Computed values

Q: What does r2SCAN+rVV10 give for bis(ethylcyclopentadienyl)ruthenium adsorbed on a full inhibitor layer of ethanol (bound by EtOH + OH* → C2H5O* + H2O; 3.4 per nm²), less one molecule per cell, on model native oxide of Mo: a-MoO3, 4.1 OH nm⁻² (1.46 nm² cell) (remark: one patch of a glass that a learned potential made; the adsorbed precursor is ionized, so this holds only at about one per cell)?
A: The nearest-neighbor distance from the molecule's Ru to surface O is 2.99 Å, the vertical distance of the precursor's Ru above the undisturbed layer's highest heavy atom is -0.9 Å and the net Bader charge of the adsorbed molecule is 0.95 e.